reaction Al(CH3CH(CH2)CH3)3Cl* + ZrCpCl2* → Al(CH3CH(CH2)CH3)2Cl* + Zr(CH3CH(CH2)CH3)CpCl2* on Al-terminated D023-ZrAl3(110)
functional: r2SCAN+rVV10//rev-vdW-DF2
remark: the same calculation in rev-vdW-DF2 missed its lab check
activation barrier from the separately adsorbed reactants: 1.55 eV

bare Ni(111), ordered monolayer of the alcohol C10H5F17O (R-OH → RO* + ½ H2, R = 1H,1H,2H,2H-perfluorodecyl), 2.75 molecules per nm², 1 per cell
functional: optB88-vdW on rev-vdW-DF2 geometries
remark: not checked against measurements; noisy by about 0.05 eV
work function of the uncoated surface: 5.38 eV

amorphous Ga2O3, Ga atom (bonded to 4 O; 3.56 Å from the defect) at interstitial H (charge -1; as a hydroxyl; nearest metals Ga at 2.4 Å, Ga at 2.6 Å, Ga at 2.6 Å, Ga at 2.7 Å and Ga at 2.8 Å)
functional: r²SCAN
remark: not checked against measurements; a learned potential made the glass; metals trap two of the electrons; includes a lasting rearrangement of the glass; without the cell's charged background, about 0.2 eV higher per unit of positive charge; with the core hole its sign may differ
initial-state Ga 1s binding-energy shift (relative to its element's mean in the defect-free film): -0.12 eV
initial-state Ga 1s binding-energy shift (relative to the same atom without the defect): -0.12 eV

CH3OH* dissociation into CH3* and OH* on Mo(321) with 1.2 preadsorbed C6H6 per nm², surface cell area 1.67 nm²
functional: rev-vdW-DF2
remark: this method missed its lab check on clean surfaces' barriers
activation barrier from the adsorbed reactant: 0.79 eV
reverse activation barrier from the separately adsorbed products: 3.03 eV

hydroxylated m-HfO2(-111) surface (OH coverage: 2.3 nm⁻² terminal, 2.3 nm⁻² bridging), band of the rock of CH3 bonded to S (2 modes per cell) at the reacting site after the step OH* + MeSO3H → O3SMe* + H2O, cell area 1.3 nm²
functional: GGA-PBEsol
remark: not checked against measurements; the product may have lower forms
infrared intensity (per cell, field normal to the surface): 2.4 km/mol

α-cristobalite SiO2 (101) with silanol number αOH = 4.9 nm⁻² (single silanols), C atom (in C10H12HfLaO3; bonded to H, 2 C and La; one of 10 alike) of the adsorbed product of the step Hf-O-H* + LaCp3 → Hf-O-La(C5H5)2* + CpH (earlier: HfCl4 binds at O-H and loses Cl as HCl, then H2O replaces the grafted group's Cl with OH, releasing HCl (three times)), surface concentration Γ = 0.61 nm⁻²
functional: r2SCAN ΔSCF on r2SCAN+rVV10 geometries
remark: not checked against measurements; the product may have lower forms; less sure, as electrons probably drifted into a level that the hole pulls down
core-level C 1s binding-energy shift (relative to C bonded to H, 2 C and La in gaseous LaCp3): 0.06 eV

monoclinic ZrO2 (P21/c), substitutional Ti impurity at the Zr site complexed with a substitutional La impurity at the Zr site (TiZr–LaZr), charge -2, spin 1/2, about C1 symmetry, nucleus: Zr with 7 O at 2.06 to 2.23 Å, 3.27 Å from the atom with the most spin
functional: HSE
remark: hardly checked against measurements for such a metal; the isotropic part lacks core polarization
axial ⁹¹Zr hyperfine coupling b (A∥ = a + 2b): -0.33 MHz

clean GaSb(110), reaction Ga(CH3)3(g) → Ga(CH3)2* + CH3* (dissociative adsorption; Ga(CH3)2 goes to the Sb atom and CH3 to the Ga atom) at two bonded surface atoms (bare Ga and bare Sb), 1.58 nm² cell
functional: r2SCAN+rVV10
Bader charge of the reacting Sb atom at the transition state: -0.52 e
Bader charge of the reacting C atom at the transition state: -0.50 e

zero-bias MIM junction of FE Hf0.5Zr0.5O2(111) (Pca2_1) with Ru(0001) on both sides, 6 cation planes thick, ordered alloy, hcp Ru strained to fit the film, abrupt single-domain model, polarization counted from cubic fluorite, with Hf in place of all the outermost cations at its top interface, polarized away from the top interface
functional: TASK on r2SCAN+rVV10 geometries
remark: not checked against measurements
shift of the top interface's electron barrier from the stoichiometric interface's: -0.07 eV

a-InGaZnO4 (6.9 OH/nm²), reaction O-H* + W(NtBu)2(NMe2)2 → O-W(NtBu)2(NMe2)* + HNMe2 (first ligand exchange), 1.16 nm² supercell
functional: r2SCAN+rVV10
remark: one patch of a glass that a learned potential made
zero-point correction to the adsorption energy before reaction: -0.01 eV
zero-point correction to the reaction energy (from the separated reactants to the separated products): 0.04 eV

Si2H6(ads) → SiH3SiH2(ads) + H(ads) on Mo3Si(110) (Si termination, Cl precoverage 8.9 nm⁻²), surface cell area 1.35 nm²
functional: harmonic transition-state theory on optB88-vdW//rev-vdW-DF2
remark: the same calculation in rev-vdW-DF2 missed its lab check on clean surfaces' barriers; the layer rearranges into a higher form than its reference, and a lower one may exist; no saddle, and the path may rise further
log10 of the backward rate constant in s⁻¹ (300 °C, per site at unit coverages): 8.4
log10 of the reaction probability per collision from the gas (300 °C, if the layer doesn't block it): -12.6

gas-phase dissociative ionization of WOCl4(py) forming the WOCl3(py)⁺ fragment ion and neutral atomic Cl plus 2 e⁻, py: pyridine
functional: B2GP-PLYP-D3(BJ)//ωB97X-D3(BJ)
remark: not checked against measurements
thermochemical threshold energy at 0 K: 9.81 eV

indium zinc oxide (amorphous, 1 In per 5 Zn), O atom (bonded to 1 In and 3 Zn; 2.72 Å from the defect) at an O vacancy holding one H (charge -1; as H on metal; the missing O was bonded to 2 In and 2 Zn; nearest metals Zn at 1.8 Å, Zn at 2.0 Å, In at 2.3 Å, In at 2.7 Å and Zn at 3.4 Å)
functional: HSE06 on r2SCAN geometries
remark: such values missed their lab check; a learned potential made the glass; it may ionize in a larger cell; metals trap two of the electrons, and in HSE06 such forms are almost never as stable as charge +1
quadrupole coupling C_Q of ¹⁷O: 2.69 MHz

TiSi2 (Cmcm), Cl interstitial migration, kick-out path with Cl replacing lattice Si, fastest axis [001]
functional: r2SCAN + harmonic transition-state theory
remark: not checked against measurements; one hop wasn't confirmed by a DFT saddle, so a barrier may be higher; most of the impurity would be trapped at vacancies, so a measured diffusivity would be lower; reaching this path from the most stable site may cost more
log10 of the diffusivity in m²/s (100 °C): -18.1
log10 of the diffusivity in m²/s (400 °C): -12.6
log10 of the diffusivity in m²/s (800 °C): -10.1
activation energy of diffusion (Arrhenius slope at 400 °C): 0.91 eV
log10 of the diffusion prefactor D0 in m²/s (400 °C): -5.8

MoSi2 (I4/mmm), Be interstitial migration
functional: r²SCAN
Bader charge of Be (at the transition state): 1.47 e
magnetic moment of Be (at the transition state): 0 μB
relaxation volume (at the transition state): 13.4 Å³
shortest Be-Si distance (at the transition state): 1.88 Å
shortest Be-Mo distance (at the transition state): 2.13 Å

interstitial H near the interface of amorphous La2O3 on amorphous SiO2, 1.6 Å into the amorphous La2O3 from interface 2, bonded to 1 La + 1 O at charge +1, bonded to 3 La at charge -1
functional: HISS
remark: one site in one model; a metastable level in HSE06; the H stays a proton, with its electrons on the stack's own atoms; the same calculation in HSE06 missed its lab check
transition level above valence band of amorphous La2O3 (+1/0): 4.70 eV
transition level above valence band of amorphous La2O3 (0/-1): 2.74 eV